HfLa2MgO6 (R-3, #148) was studied in BEEF-vdW, where its conduction-band effective mass equals 4.60 m0. Within PBEsol, a (0001) slab of Pt3Cr (P63/mmc, #194) (11.2 Å thick layer) is found to have a net magnetic moment μ of 0.6 μB/atom. SnAl3PdMg3Ge (P-6, #174) was studied in TPSS (remark: doubtful: it includes the strain energy of another functional's geometry), where its formation enthalpy equals -0.3 eV atom⁻¹. Substitutional As on the Te site (site 1 of 2) in Zn3CdS2Te2 (P3m1, #156) (site fraction 1/8) was studied in HSE06 (remark: doubtful), where its total spin moment ms of the cell equals 0.000 μB and its highest spin moment of any atom equals 0.000 μB.